First-principles data

With OFR2, we obtain for Sb6SSe3Te5 in Cm (remark: doubtful: the gap is so narrow that the bands may be inverted) a directionally averaged hole effective mass (harmonic mean) of 0.276 m_e.

With DFT (r2SCAN), we obtain for MnRh2Al in Fm-3m a density of electronic states g(E) within roughly 0.4 eV on either side of the Fermi level of 0.563 states/eV per atom, a spin polarization near E_F of 57.84 % and a largest local magnetic moment (spin contribution) of 3.834 μ_B.

Calculations on Cu substituting for V in α-V2O5 in Pmmn (1 in 8) with DFT (LDA) yield a net μ_spin per cell of 0.001 μ_B and a largest local magnetic moment (spin contribution) of 0.001 μ_B.

With DFT (LDA), we obtain for the TiV3 (100) surface in P4/nmm (4.5 Å slab) (remark: doubtful: it includes the strain energy of another functional's geometry) a specific surface energy of 2.53 J m⁻².

With r2SCAN+D3(BJ)-ATM, we obtain for a Ge_Al center in Li5AlS4 in P2_1/m (1/4 substitution) a ΔE_sub of 3.56 eV.

With hybrid DFT (HSE06), we obtain for the IrGaGe2 (110) surface in Cmcm (7.1 Å slab) (remark: doubtful: it includes the strain energy of another functional's geometry) a specific surface energy of 1.33 J m⁻².

Calculations on TiMo5Al2 in P-4m2 with DFT (r2SCAN) yield a unit-cell parameter a of 4.975 Å and a lattice constant c of 4.930 Å.

Calculations on a Sn_V center in V3S4 in P6_3/m (1/12 substitution) with rMS-RPBEl (remark: doubtful: it includes the strain energy of another functional's geometry) yield a ΔE_sub of 3.73 eV.

Calculations on Sr2RhZn in R3m with DFT (PBEsol) yield a formation energy per atom of -0.31 eV per atom.

Calculations on CsPdTe in C2/m with hybrid DFT (HSE06) yield a density of electronic states g(E) within roughly 0.2 eV on either side of the Fermi level of 0.217 states/eV per atom.

With SevenNet-0 (machine-learned potential), we obtain for CoCu4Al5 in C2/m a bulk elastic modulus of 107 GPa.

With DFT (r2SCAN), we obtain for Mg4CuO5 in I4/m a volume per atom of 9.3 Å3/atom.

With AM05, we obtain for Ni2AgAl3 in P4/mmm a volume per atom of 13.1 Å3/atom.

With DFT (r2SCAN), we obtain for the (110) surface of MgGeN2 in I-42d (10.0 Å film) an ionisation energy of 5.52 eV.

Calculations on a neutral Vac_S center (site 1 of 4) in Ti3S4Se2 in P3m1 (36 atoms per supercell, pure elements as reference) with r2SCAN+D3(BJ) yield an E_f of 3.18 eV.

Calculations on a Si_Al center (site 1 of 2) in MgFeRh4Al2 in P4/mmm (1/8 substitution) with DFT (PBEsol) yield a ΔE_sub of -0.03 eV.

Calculations on a Si_Ge center (next to 4 Ge and 4 Sn) in ordered Sn0.6Ge0.4 in Cm (Si doping level: 25%) with DFT (PBEsol) yield a density of electronic states g(E) within roughly 0.4 eV on either side of the Fermi level of 0.449 states/eV per atom.

Calculations on the Sr3MnN3 (0001) surface in P6_3/m (10.4 Å slab) with vdW-DF yield a largest local magnetic moment (spin contribution) of 1.228 μ_B.

Calculations on LaRhSn3 in I4mm with PET-MAD-S 1.6 (machine-learned potential) yield a formation energy per atom of -0.70 eV per atom.

With DFT (r2SCAN), we obtain for a Mn_Si center in beta-Si3N4 (1/18 substitution) (remark: doubtful) a theoretical largest eigenvalue gap in the neighborhood of the Fermi level of 1.728 eV. In experiments on undoped Si3N4 (amorphous), the band gap is 5.0 eV (298 K).

With DFT (LDA), we obtain for a neutral Vac_Zn center in Ca2Pd3Zn in R-3m (24 atoms per supercell, pure elements as reference) (remark: doubtful: it includes the strain energy of another functional's geometry) an E_f of 2.19 eV.

With r2SCAN+SOC, we obtain for a neutral Vac_Pt center (site 1 of 4) in Hf2Pt9Bi in P4/mmm (periodic cell with 24 atoms) a density of electronic states g(E) within roughly 0.4 eV on either side of the Fermi level of 0.420 states/eV per atom.

Calculations on Sc3ZnC in Cmcm with hybrid DFT (HSE06) yield a bulk elastic modulus of 80 GPa.

With DFT (PBEsol), we obtain for the VZrCN (11-20) surface in R-3m (7.7 Å slab) a density of electronic states g(E) within roughly 0.2 eV on either side of the Fermi level of 0.543 states/eV per atom.